Calculated properties

Task: estimate the SOGGA result for PbMg₄TeS₂Se₂ (space group Cm, No. 8).
Answer: enthalpy of mixing ΔH_mix from the C2/m end members PbMg₄S₃Se₂ and PbMg₄Te₃Se₂ 10.59 meV/atom

Task: estimate the DD-PBE0 result for Li2Pb2Se3 (space group C2/m).
Answer: calculated direct band gap 1.701 eV

Q: What does HISS give for GeSn₉ (space group R3m, No. 160) ((0001) in-plane biaxial strain of +1.5%)?
A: The V/N is 34.0 Å³ per atom.

Q: What does r2SCAN meta-GGA give for W₅MoSi₂ (space group P-4m2, No. 115)?
A: The DOS near EF (about ±0.2 eV) is 0.421 states/eV per atom.

Task: estimate the HSEsol result for Na2TaBiO6 (space group R3) (at 2 GPa).
Answer: calculated direct band gap 3.167 eV

Task: estimate the HSE06 hybrid DFT result for Ag₄Zn₂Al (space group Cmmm, No. 65).
Answer: formation energy per atom 0.00 eV per atom

Task: estimate the LMBJ result for H₄PbNCl₃ (space group R3, No. 146).
Answer: calculated direct band gap 4.145 eV

Q: What does mBEEF give for Hg₂Zn₃S₄Se (space group R3m, No. 160) (remark: doubtful: it includes the strain energy of another functional's geometry)?
A: The formation energy per atom is -0.54 eV per atom.

Task: estimate the r2SCAN meta-GGA result for MgSc₂SeSTe₂ (space group P1, No. 1).
Answer: mh* (harmonic average over directions) 1.552 mₑ

Task: estimate the DFT (PBEsol) result for Y₂AgAuTe (space group P-6m2, No. 187).
Answer: C33 86.21 GPa, C44 7.47 GPa, Poisson's ratio (Voigt–Reuss–Hill average) 0.429, polycrystalline longitudinal elastic wave velocity vl 3.330 km/s, transverse elastic wave velocity in the polycrystal 1.173 km/s and Debye characteristic temperature from elastic data 134.6 K

Task: estimate the r2SCAN+rVV10 result for ReSeTe (space group P3m1, No. 156) (at the lattice parameters of CrSeTe).
Answer: DOS near EF (about ±0.2 eV) 0.622 states/eV per atom, Fermi-surface average of vF 3.924 10⁵ m/s, spin polarization around the Fermi energy 31.18 % and largest on-site spin moment 1.242 Bohr magnetons

Task: estimate the HSE06+D3(BJ) result for InGaTe5 (space group Cmc21) (remark: doubtful: it includes the strain energy of another functional's geometry).
Answer: enthalpy of mixing ΔH_mix from the Cc end members In₂Te₅ and Ga₂Te₅ 12.40 meV/atom

Q: What does DFT (PBEsol) give for V₂MoSi (space group P4₂/mmc, No. 131)?
A: The frequency of the lowest Γ-point optical mode (negative values denote imaginary frequencies) is 192.3 cm⁻¹, the ρab (phonon-limited, 300 K) is 66.44 μΩ cm, the ρc (phonon-limited, 300 K) is 61.93 μΩ cm, the electron-phonon coupling constant λ is 0.414 and the 300 K electron mean free path is 4.020 nm.

Task: estimate the r2SCAN meta-GGA result for Ga₃AlB₃N₇ (space group R3m, No. 160).
Answer: V/N 8.9 Å³ per atom

Task: estimate the rMS-RPBEl result for Ti₂NbZn (space group Fm-3m, No. 225).
Answer: DOS near EF (about ±0.2 eV) 1.016 states/eV per atom and Fermi-surface average of vF 2.896 10⁵ m/s

Task: estimate the DFT-LDA result for Ca₂PBr (space group R-3m, No. 166) (at the lattice parameters of Ca₂PI).
Answer: GH 17.80 GPa, E_Hill 44.15 GPa, C11 66.96 GPa, C12 17.65 GPa and C13 10.44 GPa